Simulation summary

Crystal; Space group; Method; Remark; Result; experiment
cubic perovskite CsCdF3; Pm-3m; r2SCAN; -; magnetic moment 0.00 μB/atom; -
rock salt BaO; -; r²SCAN, without spin-orbit coupling, over all directions; -; electron effective mass 0.51 m_e; BaO (phase not stated): electron mass 0.86 m_e (500 to 700 K, polaron, Hall mobility)
Pb5Zr4TiO15; Cm; HSE06; -; formation energy -2.50 eV/atom; -
Lu6Co2In; Immm; r2SCAN; -; "largest atomic moment 0.86 μB; magnetisation 0.03 T; size of the spin polarisation at Fermi level 2 %; lead of parallel spins over the best other order 5 meV per magnetic atom"; -
HfTe5; Cmcm; r²SCAN+D4; -; "barrier to sliding 2.78 meV/Å²; barrier to sliding, at the harder gap if there are two 2.78 meV/Å²"; -
PbAuO2(100); P-1; band alignment in G0W0 (on r²SCAN's bands); about 0.4 eV less on a face of like energy; barrier for electrons from silicon by G0W0 at the most stable face 0.39 eV; -
SrPbBr2F2(110); P4mm; r2SCAN; -; surface energy 0.42 J/m2; -
ZrPdAs(102); Pmmn; r2SCAN; on (102), next to Pd and Zr; "barrier to splitting adsorbed N2 in r2SCAN 1.65 eV; barrier to splitting gaseous N2 in r2SCAN 0.63 eV; energy of N2's fragments side by side in r2SCAN -0.49 eV; transition-state energy for splitting N2 in r2SCAN 0.629 eV"; -